Computed values

Crystal, Symmetry, System, Theory, Remark, Result
baddeleyite-type hafnia, -, Cu interstitial defect (Cu_i), r2SCAN with HSE06 band edges, further charges may be stable, unpaired-spin count for q = +3 0.00; unpaired-spin count for q = +2 1; unpaired-spin count for q = +1 0.00; unpaired-spin count for q = -1 0.00
cristobalite-like germanium diselenide, I-42d, Sb atom occupying a Ge lattice site (SbGe), r2SCAN+rVV10 with HSE06 band edges, -, unpaired-spin count for q = +1 0.00; unpaired-spin count for q = 0 1; unpaired-spin count for q = -1 0.00